- hexagonal HoNb3O6 in P6322, temperature: 300: Boltzmann equation in the hybrid HSE06 mean phonon thermal conductivity at 300 K from Boltzmann transport with the HSE06 hybrid functional 27.93 W/(m·K), smallest eigenvalue of the HSE06 κ_l tensor at 300 K 10.9 W/(m·K), lattice thermal conductivity anisotropy κ_max/κ_min at 300 K (HSE06) 3.3, mean relative phonon linewidth at 300 K (HSE06) 0.5 %, coherence fraction κ_C/κ_L at 300 K (HSE06, BTE) 1.62 %
- trigonal GaSbSe in P-3m1: r2SCAN+rVV10 modulus of rigidity 17 GPa, Young modulus 43 GPa